Computed values

DFT (r2SCAN) run on orthorhombic SnCdK2 (Cmcm, orthorhombic), neutral Cd monovacancy (V_Cd), 32-atom cell (remark: doubtful: the cell, or its vacuum, may be too small for this result) finished: mean outward relaxation of the nearest neighbours around the defect = 0.304 Å, maximum displacement of a host atom from its unrelaxed position = 0.304 Å
DFT (PBEsol) run on orthorhombic HgAg2Yb3Ge3 (Amm2, orthorhombic) finished: bulk modulus = 77 GPa
r2SCAN+D3(BJ)-ATM+SOC run on rhombohedral LiSbF6 (R-3, rhombohedral) finished: E_form = -2.75 eV per atom
vdW-DF-cx run on Cu2Pt, (001)-oriented film, about 11 Å thick, with Ag for the outermost Cu finished: calculated Eg = 0.00 eV
hybrid DFT (HSE06) run on Sr2CuGe2O7 (P-421m), (100) surface, 12.4 Å film finished: E_vac − E_VBM = 6.00 eV
PET-OMAD-S (machine-learned potential) run on Hf2Al (I4/mcm) finished: E_form = -0.25 eV per atom
DFT (PBEsol) run on tetragonal Au2MnMg(110) (P4/mmm, tetragonal), 11.3 Å film finished: WF = 4.31 eV
hybrid DFT (HSE06) run on hexagonal CoPdGe (P-62m, hexagonal), Co-site Mn (Mn_Co), 1 in 9 (remark: not the ground state; doubtful: it relaxed to a cell whose proportions differ from the given one's by over 8%) finished: substitutional energy = -1.01 eV
hybrid DFT (HSE06) run on triclinic SnPd8Pt2 (P-1, triclinic), neutral Sn antisite on the Pt site (Sn_Pt), 33-atom cell finished: near-Fermi-level density of states (DOS, window half-width ≈ 0.4 eV) = 0.670 states/eV per atom
DFT (PBEsol) run on monoclinic Zn9Hf2Sc (C2/m, monoclinic) finished: V/N = 15.5 Å3/atom
DFT (r2SCAN) run on triclinic AlAg7 (P-1, triclinic), neutral Ag monovacancy (V_Ag) (site 3 of 4), 24-atom cell, Ag-rich finished: defect formation enthalpy ΔHf = 0.76 eV
r2SCAN+D3(BJ)-ATM run on SrYBS4 (P21/m), neutral S vacancy (site 2 of 3), 28-atom cell, from the pure elements finished: defect formation enthalpy ΔHf = 4.18 eV
PET-OMat-S (machine-learned potential) run on cubic VHf3C4 (Pm-3m, cubic), Hf-site Y (Y_Hf), 1 in 12 finished: substitutional energy = 2.27 eV
DFT (r2SCAN) run on monoclinic MnCaF5 (C2/c, monoclinic), Mn-site Mg (Mg_Mn), 1 in 4 (remark: not the ground state) finished: cell length a = 8.932 Å, cell length b = 6.343 Å, cell length c = 7.697 Å, mean dopant–neighbour distance over the 6 closest atoms = 1.971 Å, relative change in mean atomic volume = -2.889 %
r2SCAN0 run on Sr3CaRu2O9 (P21/c), Ba substituting for Sr (site 3 of 3), 1 in 12 (remark: not the ground state) finished: calculated width of the largest electronic gap close to EF = 3.207 eV, calculated electronic gap between occupied and empty levels = 3.207 eV, net spin magnetisation per cell = 24 μB, maximum local spin moment = 1.817 μB
hybrid DFT (HSE06) run on In2Ga3PAs4 (Cm), neutral Ga vacancy (next to 2 As and 2 P), 30-atom cell finished: calculated width of the largest electronic gap close to EF = 0.807 eV, calculated electronic gap between occupied and empty levels = 0.000 eV